formula & symmetry & method & ρ$_{calc}$ [g/cm³] & energy above the convex hull of competing phases [meV/atom] & cohesive energy of the solid [eV per atom] & DOS at E$_F$ [per eV per atom] \\
\hline
Ta3Ru2 & C2/m & r2SCAN & 15.42 & 29 & 7.65 & 0.67 \\